Computed values

| Crystal | Space group | System | Theory | Remark | Result |
|---|---|---|---|---|---|
| La2AgPb | P4/mmm | at 6 GPa | r2SCAN | doubtful: the average over energy may be far from the value at the Fermi level itself, and can even change the other way | density of states within about 0.2 eV of the Fermi level 0.773 states/eV per atom |
| H2CdGeO4 | Pm | -1% biaxial strain in the (001) plane | PBEsol | - | volume 8.8 Å³/atom |